Simulation summary

Q: What does HSE06+BSE give for alpha-BeI2 (space group Ibam)?
A: The electron–hole binding energy of the lowest direct excitonic state is 0.823 eV and the n at 589 nm including e–h interaction is 2.173.
When BeI2 (Ibam) is measured, the refractive index is 1.952 (orthorhombic, at 589 nm, least principal value).